According to GFN1-xTB (tight binding), Ti5ZrN6 [C2/m, No. 12] (-1% (001) biaxial strain) has a strain-induced change in total energy of 2.301 meV per atom and a direction-averaged in-plane stress σip (positive for tension) of -4.361 GPa. At the PBEsol level, Pb2HfNbO6 [P4/mmm] (+0.75% biaxial strain in the (001) plane) (remark: doubtful) shows a strain-induced change in total energy of 1.712 meV per atom. At the LDA level, zinc-blende GeC (+2.4% uniaxial deformation along [111]) (remark: doubtful: it includes the strain energy of another functional's geometry) shows a strain-induced change in total energy of 21.22 meV per atom. At the RPBE level, ordered In0.5Ga0.5P0.75As0.25 [R3m, No. 160] (+1.5% (0001) biaxial strain) shows a strain-induced change in total energy of 4.261 meV per atom and a direction-averaged in-plane stress σip (positive for tension) of 1.763 GPa.